{"compound": "trigonal Ge1 Si5 Sn6", "space_group": "P3m1, #156", "system": "neutral Sn monovacancy (V_Sn) (site 3 of 6), 36-atom simulation cell", "method": "r²SCAN0", "calculated gap between filled and empty levels [eV]": 0.000, "largest spin moment on one atom [μB]": 0.169}
{"compound": "Y3NbO7", "space_group": "C2221", "system": "neutral Nb vacancy, 44-atom cell", "method": "SOGGA11", "remark": "doubtful", "calculated widest gap near the Fermi level [eV]": 2.704, "calculated gap between filled and empty levels [eV]": 0.000}
{"compound": "cubic tripotassium bismuthide", "space_group": "Fm-3m, #225", "system": "neutral Cu interstitial (Cu_i), 32-atom simulation cell", "method": "r²SCAN", "largest shift of a host atom [Å]": 0.696}
{"compound": "tetragonal Ca1 In1 N1", "space_group": "P4/nmm, #129", "method": "MS0", "density of states within about 0.2 eV of the Fermi level [states/eV per atom]": 0.118}
{"compound": "Fe3Al2Ge", "space_group": "P63/mmc", "system": "(10-10) surface, 4.2 Å film", "method": "r²SCAN", "density of states within about 0.2 eV of the Fermi level [states/eV per atom]": 0.550, "spin polarisation near the Fermi level [%]": -54.04, "largest spin moment on one atom [μB]": 2.795}
{"compound": "Ta3WS7Se", "space_group": "Cm", "system": "neutral S interstitial, 36-atom cell", "method": "HISS", "density of states within about 0.4 eV of the Fermi level [states/eV per atom]": 0.398}
{"compound": "tetragonal Ga1 Ir1 Rh1 Ti1", "space_group": "I-4m2, #119", "system": "neutral Rh-on-Ti antisite (Rh_Ti), 32-atom simulation cell, with respect to the elemental phases", "method": "PET-MAD-S 1.6 (machine-learned potential)", "formation energy [eV]": 2.1}
{"compound": "orthorhombic Hf2 N2 Ti1 Zr1", "space_group": "Amm2, #38", "system": "(010)-oriented surface, t_film = 11.2 Å", "method": "r²SCAN", "work function [eV]": 3.6}
{"compound": "NbV4Pt5", "space_group": "P4/mmm", "method": "GGA-PBEsol", "remark": "without LO-TO splitting", "highest zone-center phonon frequency [cm⁻¹]": 309}
{"compound": "Ni3 Rh1", "system": "thin film exposing the (100) face, t_film ≈ 8 Å, surface ∥ parent {0001}_hex, Pd replacing the outermost Ni", "method": "r²SCAN", "net magnetic moment [μB per atom]": 0.7}
{"compound": "majindeite (Mg2Mo3O8)", "system": "Mn on the Mg site (Mn_Mg) (4-fold site), 1 out of 4", "method": "r²SCAN", "remark": "doubtful: the cells may differ in a second way, such as a distortion that only some of them made, so their differences needn't come from the stated change", "substitution energy [eV]": 1.4}
{"compound": "TiFe2Ga", "space_group": "Fm-3m", "method": "PBEsol+SOC", "net magnetic moment [μB per atom]": 0.2}
{"compound": "Ti6Ge2Si", "space_group": "P31m", "method": "LDA", "density of states within about 0.4 eV of the Fermi level [states/eV per atom]": 0.746}
{"compound": "hexagonal niobium(IV) selenide", "space_group": "P63/mmc, #194", "system": "Ge on the Nb site (Ge_Nb) (site 1 of 2), 1 out of 12", "method": "r²SCAN+D3(BJ)", "substitution energy [eV]": 3.0}
{"compound": "rhombohedral Al5 Ga1 Sb6", "space_group": "R3, #146", "system": "neutral H interstitial (H_i), 48-atom simulation cell, with respect to the elemental phases", "method": "HSE", "remark": "doubtful: it includes the strain energy of another functional's geometry", "formation energy [eV]": 1.6}
{"compound": "tetragonal Ba2 Pb6 S3 Se5", "space_group": "I4/mmm, #139", "method": "HSE", "calculated band gap [eV]": 1.4}
{"compound": "tetragonal Ga5 Hf1 Ir1", "space_group": "P4/mmm, #123", "method": "r²SCAN", "density of states within about 0.4 eV of the Fermi level [states/eV per atom]": 0.334}
{"compound": "tetragonal Ga2 Se2 Te1", "space_group": "I41md, #109", "system": "P on the Se site (P_Se), 1 out of 12", "method": "r²SCAN", "lattice constant a [Å]": 7.307, "lattice constant c [Å]": 10.86, "mean distance from the doped site to its 3 nearest neighbours [Å]": 2.339, "change in volume per atom [%]": -0.654}
{"compound": "tetragonal Cu1 Hf4 Pd1", "space_group": "P4/mmm, #123", "system": "(110)-oriented surface, t_film = 11.2 Å", "method": "HSEsol", "calculated band gap [eV]": 0.0}
{"compound": "perovskite bismuth indate", "space_group": "Pna21, #33", "system": "(100)-oriented surface, t_film = 11.9 Å", "method": "HSE", "calculated band gap [eV]": 3.7}
{"compound": "trigonal La1 P2 Pt2 Sr1", "space_group": "P-3m1, #164", "system": "(11-20)-oriented surface, t_film = 4.1 Å", "method": "HISS", "calculated band gap [eV]": 0.0}
{"compound": "YCu2Si2", "system": "(100) film, about 8 Å thick, with Au for the outermost Cu", "method": "HSE", "calculated band gap [eV]": 0.0}
{"compound": "triclinic Bi3 Sb1 Sn3", "space_group": "P-1, #2", "system": "Al on the Sn site (Al_Sn) (site 2 of 3), 8.33% Al substitution", "method": "vdW-DF-cx", "density of states within about 0.4 eV of the Fermi level [states/eV per atom]": 0.535}
{"compound": "orthorhombic ordered Ta0.5Nb0.5W7", "space_group": "Cmmm, #65", "system": "neutral Ta-on-W antisite (Ta_W) (site 4 of 6), 32-atom simulation cell, with respect to the elemental phases", "method": "GGA-PBEsol", "formation energy [eV]": -0.4}
{"compound": "Bi1 K1 Sr1", "system": "thin film exposing the (10-10) face, slab thickness of about 10 Å", "method": "GGA-PBEsol", "work function [eV]": 3.5}
{"compound": "rhombohedral Ba4 La3 Te8 Y1", "space_group": "R-3m, #166", "system": "Ca on the Ba site (Ca_Ba) (site 1 of 2), 1 out of 8", "method": "r²SCAN+D3(BJ)+SOC", "density of states within about 0.4 eV of the Fermi level [states/eV per atom]": 0.526}
{"compound": "rhombohedral Hg2 Mg1 Te4 Zn1", "space_group": "R3m, #160", "system": "neutral Hg monovacancy (V_Hg) (site 2 of 2), 32-atom simulation cell", "method": "HSE", "calculated widest gap near the Fermi level [eV]": 1.006, "calculated gap between filled and empty levels [eV]": 0.000}
{"compound": "monoclinic C1 Fe2 Si2 Tb2", "space_group": "C2/m, #12", "system": "(010)-oriented surface, t_film = 3.9 Å", "method": "PBEsol+DMFT", "largest lasting moment of a d shell in the paramagnet [μB]": 0.455, "largest instantaneous moment of a d shell [μB]": 1.788, "mass enhancement of the quasiparticles": 1.332}
{"compound": "orthorhombic Pb1 Pt3 Sb1 Zn1", "space_group": "Amm2, #38", "method": "r²SCAN+rVV10+SOC", "density of states within about 0.4 eV of the Fermi level [states/eV per atom]": 0.342}
{"compound": "trigonal Cu5 Ni1 Ru2", "space_group": "P3m1, #156", "method": "GGA-PBEsol", "lattice constant a [Å]": 2.572, "lattice constant c [Å]": 16.67, "density [g/cm³]": 10.06, "mean distance to the nearest neighbour [Å]": 2.521, "shortest distance between two atoms [Å]": 2.495}
{"compound": "UPdSn", "space_group": "P63/mmc", "system": "(10-10) surface, 8.5 Å film", "method": "PBEsol+D3(BJ)", "work function [eV]": 4.7}
{"compound": "triclinic Al1 C4 Ti1 V2", "space_group": "P-1, #2", "system": "neutral vanadium monovacancy (v_V), 32-atom simulation cell", "method": "LDA", "density of states within about 0.4 eV of the Fermi level [states/eV per atom]": 0.321}